First-principles data

Calculations on Ti3VO8 (space group #8) with r2SCAN meta-GGA yield a lattice parameter a of 12.21 angstrom, a length of lattice vector b of 3.741 angstrom, a c-axis lattice parameter of 6.513 angstrom, a calculated density of 3.766 g/cc, an avg. NN distance r_NN of 1.838 angstrom and a lattice angle β of the conventional cell of 107.0 deg. Calculations on the (010) surface of CaSn (space group Cmcm) (17.2 Å film) with DFT-LDA yield a mean density of states in a window of roughly ±0.2 eV centred on E_F of 0.476 states/eV per atom. With DFT (PBEsol), we obtain for a LiMg2Pt(110) slab (space group #225) (t_film = 6.8 Å) a work function Φ of 3.87 eV. Calculations on the (100) surface of C54 TiGe2 (space group Fddd) (7.5 Å film) with PET-MAD-S 1.6 (machine-learned potential) yield a surface formation energy of 1.58 J/m^2.